| crystal | system | theory | remark | result |
|---|---|---|---|---|
| thermal ALD of Pt on Pt(111) from PtF6, then CH3OH | doses: 10 Pa for 2 s then 100 Pa for 10 s, with 5 s purges | a mean-field microkinetic model on optB88-vdW//rev-vdW-DF2 (worse than guessing on published processes) | this model missed its lab check; depends on steps whose barriers are unknown; no growth of Pt, with solid PtF4 favoured; that may be false, as this functional puts deposition too far uphill; the outcome rests on a by-product's vapour pressure, which is very unsure | net Pt GPC at 100 °C 0.00 atoms/nm² |
| Pt(CH2CHCH2)2/SiH3CH3 thermal ALD process for PtSi on Si-terminated PtSi(011) (b < a < c) | doses: 10 Pa for 2 s then 100 Pa for 10 s, with 5 s purges | a mean-field microkinetic model on RPBE//rev-vdW-DF2 (worse than guessing on published processes) | this model missed its lab check; growth from the precursor alone may be false; the model has no sink for the precursor's carbon, so any that stays limits growth; saturation is unsure, as dense layers rebuild the surface; no growth of PtSi; that may be false, as this functional puts deposition too far uphill | net Pt GPC at 200 °C 0.00 atoms/nm²; net Si GPC at 200 °C 0.00 atoms/nm² |